crystal, symmetry, method, calculated band gap [eV]
tetragonal palladium monogermanide, P4/nmm, PBEsol, 0.00